Computed values

Calculations on Al4InAs4Sb in R3m (-0.5% biaxial strain in the (0001) plane) with DFT-PBEsol yield a direction-averaged hole mass m_h (harmonic mean) of 0.223 m₀, a strain-induced change in total energy of 0.552 meV per atom and an avg. in-plane stress (+ = tension) of -0.690 GPa. With PBEsol+D3(BJ), we obtain for ZnGaAlS4 in I-4 (+1.2% biaxial strain in the (001) plane) a direction-averaged hole mass m_h (harmonic mean) of 0.581 m₀.